When HfO2 (polar orthorhombic, No. 29) doped with Al and P on 3.12% and 3.12% of the cation sites respectively (stress-free, one quasi-random Hf30AlPO64 cell) is calculated with r2SCAN+rVV10 (remark: a more distorted form of the stress-free polar phase is lower), the Q_Bader(Al), mean is 2.59 e, the Q_Bader(Hf), mean is 2.73 e, the Q_Bader(P), mean is 3.83 e and the Q_Bader(O), mean is -1.38 e.
We ran r2SCAN+rVV10 on layered hexagonal (held flat) AlN with Li on 4.17% of the cation sites and Hf on 8.33% of the cation sites (stress-free, one quasi-random Al42Hf4Li2N48 cell) and found that its Q_Bader(Al), mean is 2.52 e, its Q_Bader(Hf), mean is 2.34 e, its Q_Bader(Li), mean is 0.88 e and its Q_Bader(N), mean is -2.44 e.
We ran r2SCAN+rVV10 on planar-constrained hexagonal h-AlN with 8.33% of the cations replaced by Ca and 8.33% by Ti (clamped to the wurtzite phase's (0001) plane at 0% biaxial strain, one quasi-random Al40Ca4Ti4N48 cell) and found that its Q_Bader(Al), mean is 2.52 e, its Q_Bader(Ca), mean is 1.35 e, its Q_Bader(Ti), mean is 2.05 e and its Q_Bader(N), mean is -2.38 e.
We ran r2SCAN+rVV10 on Ca/Ti co-doped rocksalt Al0.67Sc0.33N with 8.33% Ca and 8.33% Ti on the cation sites (stress-free, one quasi-random Al24Sc16Ti4Ca4N48 cell) and found that its Q_Bader(Al), mean is 2.51 e, its Q_Bader(Sc), mean is 1.89 e, its Q_Bader(Ca), mean is 1.38 e, its Q_Bader(Ti), mean is 2.07 e and its Q_Bader(N), mean is -2.17 e.